DFT results

* low-density amorphous structure of InGaZnO<sub>4</sub> at 5.53 grams per cubic centimetre, Ga atom (bonded to 4 O; 3.21 Å from the defect) at interstitial H (charge +1; as a hydroxyl; nearest metals Zn at 2.5 Å, In at 2.6 Å, Zn at 2.6 Å, Ga at 2.7 Å and Zn at 2.9 Å): DFT-r2SCAN (remark: not checked against measurements; a learned potential made the glass; the structure isn't a minimum in HSE06; includes a lasting rearrangement of the glass; without the cell's charged background, about 0.2 eV higher per unit of positive charge; with the core hole its sign may differ) initial-state Ga 1s core-level binding energy shift relative to the Ga average in the defect-free film -0.15 eV, initial-state gallium 1s core-electron binding energy minus that of the same atom without the defect 0.30 eV
* Al<sub>3</sub>Y (space group P6<sub>3</sub>/mmc, No. 194), paired Al and Y vacancies: PBEsol + transition-state theory with r2SCAN vibrations (remark: the same calculation in r2SCAN missed its lab check on diffusion in compounds; a lower path may exist) log10 of the defect diffusion coefficient along the c axis in cm²/s at 300 °C -16.6
* the reaction CH2CH* + O* → CH2C* + OH* on Ir(211): rev-vdW-DF2 stretched C-H bond length in the TS geometry (bond breaking) 1.36 Å, H-O bond length in the transition state (forming bond) 1.30 Å, TS imaginary mode frequency with a frozen slab (absolute value) 1573 cm⁻¹, q<sub>ads</sub>(TS), net Bader charge -0.85 e, ZPE correction to the forward barrier -0.16 eV
* gas-phase ligand-exchange reaction NbCl<sub>5</sub> + SiH<sub>2</sub>I<sub>2</sub> → NbCl<sub>4</sub>I + SiH<sub>2</sub>ClI: transition-state theory with Eckart tunneling on ωB97M-V//ωB97X-D3(BJ) (remark: not checked against measurements) log10 of the high-pressure-limit rate constant (cm³ molecule⁻¹ s⁻¹) at 100 °C -25.1, log10 of the high-pressure-limit rate constant (cm³ molecule⁻¹ s⁻¹) at 200 °C -23.0, log10 of the high-pressure-limit rate constant (cm³ molecule⁻¹ s⁻¹) at 300 °C -21.7, log10 of the high-pressure-limit rate constant (cm³ molecule⁻¹ s⁻¹) at 400 °C -20.7
* hydrogenated amorphous silicon nitride (SiN:H) with 20% H (modelled as Si44N62H26), reaction Si-H + H2 → Si-H + H2 of one molecule with one Si-H bond, at one 1.49 Å bond picked for a low transition state, with the attacked Si bonded to 1 H and 3 N, and the leaving H to 1 Si: r2SCAN+rVV10 (remark: this method missed its lab check on reaction energies; the glass is a bond-switching model; an exchange, so it measures only a rearrangement of the glass) reaction Gibbs energy including by-product desorption to the gas phase at 25 °C and 1 bar of each gas 0.00 eV, reaction Gibbs energy including by-product desorption to the gas phase at 400 °C and 1 bar of each gas 0.00 eV, reaction Gibbs energy including by-product desorption to the gas phase at 900 °C and 1 bar of each gas 0.00 eV
* elemental silicon-I, hydrogen at an interstitial site neighboring a substitutional tellurium impurity, charge +1, C3v symmetry, local vibrational mode: the 2nd highest of 2, a bend or wag of H across its bond to Si, 2-fold degenerate: RPBE at r2SCAN's lattice harmonic frequency calculated in the 64-atom host supercell with one k-point 780 cm⁻¹
* amorphous Si3N4 with 4.3 NH2 and 4.3 NH per nm², reaction N-H* + HBpin → N-B(pin)* + H2 (HBpin = pinacolborane), 1.16 nm² cell: r2SCAN+rVV10 (remark: its edge-sharing tetrahedra may be unusually reactive; one patch of a glass that a learned potential made; the slab has a lower form) d_B-N (new bond, product state) 1.40 Å
* diamond-cubic germanium, boron-vacancy complex, at the measured lattice, charge 0, spin 1/2, about Cs symmetry, nucleus: B with 3 Ge at 2.08 Å, part of the defect, 4.39 Å from the atom with the most spin: DFT-HSE06 (remark: sensitive to the k-mesh; in a test radical the isotropic part was over 25% off the all-electron value) a<sub>iso</sub>(¹¹B) 1.49 MHz, ¹¹B anisotropic hyperfine constant b (A∥ = a + 2b) 0.26 MHz
* La_Hf in the Ru(0001)/a-HfO<sub>2</sub>/Ru(0001) stack, site coordinated to 5 O and 3 Ru, 2.6 Å from the electrode's surface plane at interface 1, 10.5×10¹³ cm⁻²: DFT-r2SCAN (remark: one site in one model; includes a wider rearrangement of the stack; not checked against measurements) defect formation energy at the Fermi energy of the electrode relative to double-hcp lanthanum and hcp hafnium -0.31 eV
* amorphous HfO<sub>2</sub> with 6.7 OH per 100 Å² of surface, reaction O-[C3H9Si]* + Hf(NMe2)4 → O-Hf(NMe2)3* + [C3H9Si]NMe2 (Hf(NMe2)4 = tetrakis(dimethylamido)hafnium) at a full inhibitor layer of methoxytrimethylsilane (bound by SiMe3(OMe) + H* → SiC3H9* + CH4O; 2.5 per nm²), 1.19 nm² supercell, gas pressure 10 Pa: transition-state theory on HSE06-D3(BJ)//r2SCAN+rVV10 (remark: not checked against measurements; an unconfirmed saddle; one patch of a glass that a learned potential made; other bonds change too; with estimated vibrations) log10 k<sub>fwd</sub> (k<sub>fwd</sub> in s⁻¹, adsorbed reactant) at 250 °C -12.1
* a free-standing (110) film of 3 cation layers cut from α-PbO2-type (Pbcn) TiO2, indexed on a 4.5 × 5.5 × 4.9 Å cell, bare: r2SCAN+rVV10 (remark: not checked against measurements) ⟨M–O⟩ bond length of 2-coordinated surface O atoms 1.83 Å, mean Bader charge of 2-coordinate oxygen at the surface -1.03 e, ⟨M–O⟩ bond length of 3-coordinated surface O atoms 1.95 Å, mean Bader charge of 3-coordinate oxygen at the surface -1.21 e
* low quartz (silicon(IV) oxide), oxygen-site vacancy neighboring phosphorus incorporated on the silicon sublattice, μ<sub>tot</sub>(q = +2) = 1 μB, μ<sub>tot</sub>(q = +1) = 0 μB, q = +1 in a metastable atomic configuration: DFT-r2SCAN (remark: from an extrapolated curve; such barriers missed their lab check, and real ones can be far lower) electron capture barrier from Marcus theory (initial charge state +2) 1.98 eV, classical hole capture barrier at charge +1 from the configuration coordinate diagram 0.06 eV, Marcus barrier for hole capture in charge state +1 0.08 eV
* gas-phase electron–GeBrI collision process yielding the GeI⁺ fragment ion, a neutral Br atom and 2 free electrons: ωB97M-V//ωB97X-D3(BJ) (remark: not checked against measurements) thermodynamic threshold (T = 0 K) 10.47 eV
* 4H-SiC(0001), with one H on each top Si atom, after adsorbing 6.1 H per nm², reaction 1/2 H2(g) → H(surface), periodic surface cell, 0.98 nm² in area: HSE06//r2SCAN+rVV10 (remark: r2SCAN+rVV10 missed its lab check on metals; a rebuilt layer, which a real surface needn't reach; on the hexagonally stacked one of this polytype's two terraces) mean energy of reaction for building up this coverage from zero 0.19 eV, average reaction energy from 4.1 per nm² to this coverage -0.26 eV
* Ni<sub>3</sub>Ga (space group Pm-3m, No. 221), shear displacement of 1/2[1-10] across the (111) slip plane, interlayer distance across the slip plane: 2.04 Å: PBEsol on r2SCAN geometries (remark: not checked against measurements) unstable stacking fault energy γ<sub>usf</sub> with relaxation only normal to the slip plane 774 mJ/m², γ-surface energy at the full slip vector, atoms relaxed only perpendicular to the slip plane 150 mJ/m²
* CH<sub>3</sub>NH on the Co/Si-terminated (100) surface of CoSi: optB88-vdW//rev-vdW-DF2 (remark: the same calculation in rev-vdW-DF2 missed its lab check) formation energy (gas-phase references: CH<sub>4</sub>, NH<sub>3</sub>, H<sub>2</sub>) -0.16 eV
* second transition state in the aqueous cleavage of the Ge-F bond of [GeF4-F]⁻ by water, 3 further explicit waters, in pure water, associative path; at this point: H transfer: ωB97M-V/SMD//B3LYP-D4 Wiberg bond index (WBI) for the Ge-F bond to the departing group 0.48, IAO atomic charge at the Ge centre 1.87 e, IAO-derived partial atomic charge on the F being displaced -0.61 e
* Ge-Si bond breaking by NH<sub>3</sub>(aq) in SiGe modeled as a GeH<sub>2</sub>(SiH<sub>3</sub>)-SiH<sub>3</sub> cluster, microsolvated by 3 additional H2O, c(etchant) = 1 mol/L, direct path without an adduct: r2SCAN-D4/SMD//B3LYP-D4 (remark: this method missed its lab check; no saddle was found, so a constrained structure stands in for it) Gibbs free energy of the first transition state (Ge-N bond formation and Ge-Si bond cleavage) relative to the separated reactants at 25 °C 172.7 kJ/mol
* dissociative electron ionisation of an isolated TaOBr<sub>2</sub> molecule giving neutral TaOBr, Br⁺ and 2 outgoing electrons: B2GP-PLYP-D3(BJ)//ωB97X-D3(BJ) (remark: not checked against measurements; a ground state's spin is unsure) thermodynamic threshold (T = 0 K) 16.34 eV
* gas-phase dissociation InMe(vinyl)⁻ → In(vinyl) + CH3⁻: ωB97M-V//ωB97X-D3(BJ) (remark: not checked against measurements) ΔE of dissociation at 0 K 2.44 eV
* Ru interstitial in a-MoN, atom relaxed after insertion at the largest voids, unweighted mean over sites: RPBE on r2SCAN geometries (remark: the same calculation in r2SCAN missed its lab check; a learned potential made the glass; a lower path may be missing; single hops understate the barrier to diffusion) lowest single-hop migration barrier 1.41 eV, dissolution energy at the saddle point of the lowest-barrier hop, relative to bulk Ru 2.44 eV
* 4-formula-unit SrTiO<sub>3</sub> perovskite supercell with 1 Ba substituted for Sr, (110) film at -2% biaxial strain, space group Pmm2, pseudocubic axes a ≤ b, single domain at 0 K and fixed strain: r2SCAN+rVV10 with PBEsol's Born charges and ε∞ (remark: this method missed its lab check; functionals disagree on how polar it is; for one orientation of the dopants; seems to include a switch that may be irreversible; the cell is polar, so this may be a frozen ferroelectric's response; its symmetry isn't settled; r2SCAN+rVV10 missed a lab check of how strain shifts anatase's soft mode; omits the quantum motion that keeps real SrTiO3 non-polar) out-of-plane polarization change ΔP<sub>⊥</sub> under a field of 1 MV/cm applied in the softer sense 51.39 μC cm⁻², out-of-plane W<sub>st</sub> at 1 MV/cm (softer field polarity) 3.44 J/cm³
* Si<sub>30</sub>C<sub>10</sub>O<sub>55</sub>H<sub>30</sub> supercell representing OSG (SiCOH) with 1 terminal methyl per 3 Si, one Xe atom, deepest energy well in a single cell, centered 3.11 Å from the closest atom of the undisturbed matrix, with a closest contact of 3.24 Å between Xe and H: PBE0-D3(BJ) on r2SCAN+rVV10 geometries (remark: not checked against measurements; the glass is a bond-switching model) E<sub>sol</sub> (vs. free gas, < 0 if bound) -0.45 eV
* a vacancy of S beside a vacancy of S in the same plane in free-standing monolayer 2H-MoS2: dielectric-dependent range-separated hybrid r2SCAN (remark: such values missed their lab check) (+/0) defect level above the top of the valence band 0.19 eV, (+/0) defect level below the bottom of the conduction band 2.56 eV, ε(+1/0) vs. vacuum -6.46 eV, (0/-) defect level above the top of the valence band 1.94 eV, (0/-) defect level below the bottom of the conduction band 0.82 eV, ε(0/-1) vs. vacuum -4.72 eV